Calculated properties

Q: What does mBEEF give for Al4Sb3P (Imma) (remark: doubtful: it includes the strain energy of another functional's geometry)?
A: The AlP–AlSb mixing energy (P42/mnm endmembers as reference) is 47.30 meV atom⁻¹.